First-principles data

Crystal; Symmetry; System; Theory; Remark; Result
ordered Sn₀.₁₂₅Si₀.₃₇₅Ge₀.₅; Pm; neutral silicon vacancy defect (Vac(Si)) (site 1 of 6), vs. pure elements, 32 atoms/cell; hybrid DFT (HSE06); doubtful: it includes the strain energy of another functional's geometry; formation energy 2.66 eV
Hf3Se2Te4; P3m1; neutral Te-on-Se antisite (site 2 of 2), 36-atom cell, from the pure elements; r²SCAN+D3(BJ); -; formation energy 0.87 eV
MoMnGaC; P6₃mc; -; MS-PBEl; -; "density of states within about 0.4 eV of the Fermi level 0.429 states/eV per atom; spin polarisation near the Fermi level -39.98 %; largest spin moment on one atom 2.326 μB"
As₃PSe₆; Cm; -; PET-OMat-S+D3(BJ) (machine-learned potential); -; formation energy -0.06 eV per atom
YSc₄ (110) surface; I4/m; 10.4 Å thick film; DFT (PBEsol); -; surface energy 1.37 J/m²
Gd2Ge2O7; P1; neutral Gd vacancy (site 1 of 4), 44-atom cell, from the pure elements; SevenNet-0 (machine-learned potential); -; formation energy 12.98 eV
Mg₁₃Ag₂; P1̄; cadmium substitutional on silver (Cd(Ag)), substituted fraction x = 1/6; DFT (PBEsol); -; density of states within about 0.4 eV of the Fermi level 0.363 states/eV per atom
manganese dioxide (001) surface; Fd3̄m; 6.0 Å thick film; r²SCAN+rVV10; not the ground state; magnetic moment 1.00 μB per atom
MnCoGe; P63/mmc; (10-10) surface, 7.0 Å film; HISS; doubtful: it includes the strain energy of another functional's geometry; surface energy 1.18 J/m²
MgB (112̄0) surface; R3̄m; 6.2 Å thick film; HISS; doubtful: it includes the strain energy of another functional's geometry; surface energy 1.79 J/m²
CaMg₂Cu₄ (101) surface; I4/mcm; 11.1 Å thick film; DFT-LDA; doubtful: it includes the strain energy of another functional's geometry; surface energy 1.39 J/m²
Mg2Rh2Zn; P4/mbm; -; PET-OMat-S (machine-learned potential); -; "shear modulus (Hill average) 41.99 GPa; Young's modulus (Hill average) 110.2 GPa; elastic constant C11 160.2 GPa; elastic constant C12 101.3 GPa; elastic constant C13 67.04 GPa; elastic constant C33 116.6 GPa"
LaAgOSe (100) surface; P4/nmm; 4.1 Å thick film; DFT-LDA; doubtful: it includes the strain energy of another functional's geometry; surface energy 0.83 J/m²
HfRhAl; Pnma; -; DFT (r2SCAN); -; volume 16.8 Å³ per atom
ordered Sn₀.₄Ge₀.₆Se₀.₄Te₀.₆ (112̄0) surface; R3m; 6.3 Å thick film; HISS; doubtful: it includes the strain energy of another functional's geometry; surface energy 0.32 J/m²
V15Al; Pm-3m; neutral V vacancy (site 3 of 4), 32-atom cell; AM05; -; density of states within about 0.4 eV of the Fermi level 1.424 states/eV per atom